First-principles data

In$_3$Ga$_5$ in P4/mmm / DFT (r2SCAN) / interband contribution to ε$_2$ at 0.5 eV 207 / interband contribution to ε$_2$ at 0.75 eV 125 / interband contribution to ε$_2$ at 1 eV 70 / interband contribution to ε$_2$ at 1.25 eV 50 / interband contribution to ε$_2$ at 1.5 eV 31 / interband contribution to ε$_2$ at 2 eV 12
Mg$_2$NiIr in Fm$\bar{3}$m / DFT (r2SCAN) / interband contribution to ε$_2$ at 3 eV 7.1 / interband contribution to ε$_2$ at 5 eV 5.9
SrZr$_3$N$_4$ in R$\bar{3}$m / DFT (r2SCAN) / interband contribution to ε$_2$ at 3 eV 2.0 / interband contribution to ε$_2$ at 5 eV 4.9
ScCo$_2$ in P6$_3$/mmc / DFT (r2SCAN) / interband contribution to ε$_2$ at 3 eV 15 / interband contribution to ε$_2$ at 5 eV 8.5
Mg$_4$Pd$_2$Zn in P4/mmm / DFT (r2SCAN) / interband contribution to ε$_2$ at 3 eV 4.6 / interband contribution to ε$_2$ at 5 eV 3.0
TiMoRe in Cmcm / DFT (r2SCAN) / interband contribution to ε$_2$ at 0.5 eV 34 / interband contribution to ε$_2$ at 0.75 eV 27 / interband contribution to ε$_2$ at 1 eV 29 / interband contribution to ε$_2$ at 1.25 eV 30 / interband contribution to ε$_2$ at 1.5 eV 32 / interband contribution to ε$_2$ at 2 eV 31
MgZrPd in P-62m / DFT (r2SCAN) / interband contribution to ε$_2$ at 0.5 eV 99 / interband contribution to ε$_2$ at 0.75 eV 42 / interband contribution to ε$_2$ at 1 eV 35 / interband contribution to ε$_2$ at 1.25 eV 34 / interband contribution to ε$_2$ at 1.5 eV 35 / interband contribution to ε$_2$ at 2 eV 18
La$_3$BiPN in P2$_1$/m / r²SCAN+rVV10 / interband contribution to ε$_2$ at 0.5 eV 3.1 / interband contribution to ε$_2$ at 0.75 eV 2.7 / interband contribution to ε$_2$ at 1 eV 3.3 / interband contribution to ε$_2$ at 1.25 eV 4.0 / interband contribution to ε$_2$ at 1.5 eV 6.4 / interband contribution to ε$_2$ at 2 eV 8.1
AgS in Cmcm / DFT (r2SCAN) / interband contribution to ε$_2$ at 3 eV 3.5 / interband contribution to ε$_2$ at 5 eV 4.2
Ca$_3$Ni$_2$Sn$_7$ in Cmmm / DFT (r2SCAN) / interband contribution to ε$_2$ at 3 eV 15 / interband contribution to ε$_2$ at 5 eV 6.2
ScHfCu$_4$ in P4/mmm / DFT (r2SCAN) / interband contribution to ε$_2$ at 0.5 eV 20 / interband contribution to ε$_2$ at 0.75 eV 18 / interband contribution to ε$_2$ at 1 eV 23 / interband contribution to ε$_2$ at 1.25 eV 19 / interband contribution to ε$_2$ at 1.5 eV 18 / interband contribution to ε$_2$ at 2 eV 21
W$_2$Cr$_3$Fe in R$\bar{3}$m / DFT (r2SCAN) / interband contribution to ε$_2$ at 0.5 eV 79 / interband contribution to ε$_2$ at 0.75 eV 60 / interband contribution to ε$_2$ at 1 eV 47 / interband contribution to ε$_2$ at 1.25 eV 41 / interband contribution to ε$_2$ at 1.5 eV 40 / interband contribution to ε$_2$ at 2 eV 37
Hf$_3$Zr$_4$TiN$_8$ in R$\bar{3}$m / DFT (r2SCAN) / interband contribution to ε$_2$ at 3 eV 1.1 / interband contribution to ε$_2$ at 5 eV 4.1
NiAuBi$_2$ in P$\bar{3}$m1 / DFT (r2SCAN) / interband contribution to ε$_2$ at 0.5 eV 66 / interband contribution to ε$_2$ at 0.75 eV 62 / interband contribution to ε$_2$ at 1 eV 66 / interband contribution to ε$_2$ at 1.25 eV 49 / interband contribution to ε$_2$ at 1.5 eV 31 / interband contribution to ε$_2$ at 2 eV 25
ScRu2Al2 in P4/mbm / DFT (r2SCAN) / interband contribution to ε$_2$ at 0.5 eV 37 / interband contribution to ε$_2$ at 0.75 eV 37 / interband contribution to ε$_2$ at 1 eV 43 / interband contribution to ε$_2$ at 1.25 eV 30 / interband contribution to ε$_2$ at 1.5 eV 28 / interband contribution to ε$_2$ at 2 eV 22
La$_3$SbTe$_2$ in P$\bar{3}$m1 / r²SCAN+rVV10 / interband contribution to ε$_2$ at 0.5 eV 3.5 / interband contribution to ε$_2$ at 0.75 eV 1.2 / interband contribution to ε$_2$ at 1 eV 0.82 / interband contribution to ε$_2$ at 1.25 eV 1.2 / interband contribution to ε$_2$ at 1.5 eV 2.0 / interband contribution to ε$_2$ at 2 eV 4.8
Hf2Zn2In in P4/mbm / DFT (r2SCAN) / interband contribution to ε$_2$ at 0.5 eV 47 / interband contribution to ε$_2$ at 0.75 eV 27 / interband contribution to ε$_2$ at 1 eV 23 / interband contribution to ε$_2$ at 1.25 eV 22 / interband contribution to ε$_2$ at 1.5 eV 24 / interband contribution to ε$_2$ at 2 eV 23
CaNiIn2 in Cmcm / DFT (r2SCAN) / interband contribution to ε$_2$ at 3 eV 14 / interband contribution to ε$_2$ at 5 eV 6.1
BaFeAsO in P4/nmm / DFT (r2SCAN) / interband contribution to ε$_2$ at 0.5 eV 5.6 / interband contribution to ε$_2$ at 0.75 eV 7.4 / interband contribution to ε$_2$ at 1 eV 9.2 / interband contribution to ε$_2$ at 1.25 eV 7.1 / interband contribution to ε$_2$ at 1.5 eV 7.2 / interband contribution to ε$_2$ at 2 eV 4.1
Sr$_2$Pt$_4$InBi$_3$ in P$\bar{4}$m2 / r²SCAN+rVV10 / interband contribution to ε$_2$ at 3 eV 9.3 / interband contribution to ε$_2$ at 5 eV 7.7
MgHf$_2$Zr$_6$ in P$\bar{6}$m2 / DFT (r2SCAN) / interband contribution to ε$_2$ at 0.5 eV 49 / interband contribution to ε$_2$ at 0.75 eV 60 / interband contribution to ε$_2$ at 1 eV 60 / interband contribution to ε$_2$ at 1.25 eV 42 / interband contribution to ε$_2$ at 1.5 eV 33 / interband contribution to ε$_2$ at 2 eV 19
Sc$_6$P$_5$Cl in C2/m / DFT (r2SCAN) / interband contribution to ε$_2$ at 0.5 eV 8.1 / interband contribution to ε$_2$ at 0.75 eV 4.5 / interband contribution to ε$_2$ at 1 eV 3.0 / interband contribution to ε$_2$ at 1.25 eV 2.1 / interband contribution to ε$_2$ at 1.5 eV 2.4 / interband contribution to ε$_2$ at 2 eV 7.6
YSc$_2$Au$_4$In in R$\bar{3}$m / DFT (r2SCAN) / interband contribution to ε$_2$ at 3 eV 11 / interband contribution to ε$_2$ at 5 eV 7.3
HfIr$_7$ in Fm$\bar{3}$m / DFT (r2SCAN) / interband contribution to ε$_2$ at 0.5 eV 94 / interband contribution to ε$_2$ at 0.75 eV 83 / interband contribution to ε$_2$ at 1 eV 42 / interband contribution to ε$_2$ at 1.25 eV 40 / interband contribution to ε$_2$ at 1.5 eV 38 / interband contribution to ε$_2$ at 2 eV 30